Calculated properties

r²SCAN run on F solute at the Σ5(310)[001] STGB in fcc Au, in the boundary plane on an Au site, 1 solute per 0.54 nm² (remark: this method missed its lab check) finished: solute segregation energy, referenced to a substitutional site in bulk Au (negative values favour segregation) = -0.25 eV